| compound | space group | case | method | result |
|---|---|---|---|---|
| Bi3Te2Se | P3m1, no. 156 | - | PBE+D3(BJ) | lattice constant a 4.361 Å; lattice constant c 23.34 Å; density 8.306 g/cm³; mean distance to the nearest neighbour 3.037 Å; shortest distance from Se to its first shell of neighbours 2.911 Å; longest distance from Se to its first shell of neighbours 2.928 Å |
| HfMoN2 | P-6m2, no. 187 | -1% biaxial strain in the (0001) plane | PBEsol | lattice constant a 2.946 Å; lattice constant c 5.565 Å; density 12.01 g/cm³; mean distance to the nearest neighbour 2.171 Å; shortest distance from Mo to its first shell of neighbours 2.144 Å; longest distance from Mo to its first shell of neighbours 2.144 Å |
| VNbCN | P3m1, no. 156 | +3% biaxial strain in the (0001) plane | r2SCAN | lattice constant a 3.028 Å; lattice constant c 5.196 Å; density 6.838 g/cm³; mean distance to the nearest neighbour 2.149 Å; shortest distance from C to its first shell of neighbours 2.113 Å; longest distance from C to its first shell of neighbours 2.204 Å |
| NaLiS2 | P63/mmc | +2.25% biaxial strain in the (0001) plane | PBE | lattice constant a 4.275 Å; lattice constant c 10.41 Å; density 1.896 g/cm³; mean distance to the nearest neighbour 2.473 Å; shortest distance from Li to its first shell of neighbours 2.692 Å; longest distance from Li to its first shell of neighbours 2.692 Å |